{"formula": "low-density a-InGaZnO4 (ρ = 5.24 g/cm³)", "case": "O atom (bonded to 2 Ga and 1 Zn; 3.71 Å from the defect) at interstitial H (charge -1; as a hydroxyl; nearest metals Ga at 2.5 Å, In at 2.8 Å, Zn at 3.1 Å, Ga at 3.2 Å and Zn at 5.4 Å)", "xc": "LAK on r2SCAN geometries", "remark": "such values missed their lab check; a learned potential made the glass; it may ionize in a larger cell; metals trap two of the electrons, and in HSE06 such forms are almost never as stable as charge +1; includes a lasting rearrangement of the glass", "quadrupole coupling C_Q of ¹⁷O [MHz]": 4.70}